First-principles data

compound  symmetry  theory  cell volume per atom [Å³ per atom]
V$_4$Mo$_4$Cr  No. 139  r²SCAN  14.0